Simulation summary

crystal & case & functional & remark & result \\
\hline
amorphous mixed oxide of indium, gallium and zinc in the atomic proportions 3:2:1 & O atom (bonded to 2 In, 1 Ga and 1 Zn; 3.58 Å from the defect) at an O vacancy (charge +2; the missing O was bonded to 1 In, 2 Ga and 1 Zn; nearest metals Zn at 2.4 Å, Ga at 2.5 Å, In at 2.8 Å, Ga at 2.9 Å and Ga at 3.5 Å) & HSE06 on r2SCAN geometries & such values missed their lab check; a learned potential made the glass; the sign means little, as η is near 1 & ¹⁷O quadrupole coupling constant (C_Q) 2.27 MHz \\
amorphous gallium-zinc oxide (2:1 Ga:Zn) & O atom (bonded to 1 Ga and 2 Zn; 2.73 Å from the defect) at an O vacancy holding one H (charge -1; as H on metal; the missing O was bonded to 2 Ga and 1 Zn; nearest metals Ga at 1.8 Å, Ga at 1.9 Å, Ga at 3.1 Å, Ga at 3.1 Å and Zn at 3.3 Å) & r2SCAN meta-GGA & such values missed their lab check; a learned potential made the glass; metals trap two of the electrons; the sign means little, as η is near 1 & ¹⁷O quadrupole coupling constant (C_Q) -4.65 MHz; quadrupolar asymmetry 0.94 \\
amorphous indium-zinc oxide (1:1 In:Zn) & O atom (bonded to 1 In and 3 Zn; 2.76 Å from the defect) at an O vacancy holding two H (charge +2; as one H on metal and a hydroxyl; the missing O was bonded to 3 In; nearest metals In at 1.9 Å, In at 2.3 Å, In at 2.7 Å, Zn at 3.3 Å and Zn at 3.4 Å) & LAK on r2SCAN geometries & such values missed their lab check; a learned potential made the glass; includes a lasting rearrangement of the glass & ¹⁷O quadrupole coupling constant (C_Q) 1.17 MHz \\
amorphous mixed oxide of indium, gallium and zinc in the atomic proportions 2:1:3 & O atom (neighbours Zn at 1.98 Å (which has 4 O), In at 2.05 Å (4 O), In at 2.22 Å (6 O); 2.28 Å from the defect) at an O vacancy (charge +2; the missing O was bonded to 3 In and 1 Zn; nearest metals Zn at 2.1 Å, In at 2.2 Å, In at 2.4 Å, In at 2.6 Å and In at 3.5 Å) & HSE06 on r2SCAN geometries & such values missed their lab check; a learned potential made the glass; includes a lasting rearrangement of the glass & ¹⁷O quadrupole coupling constant (C_Q) 3.49 MHz; quadrupolar asymmetry 0.44 \\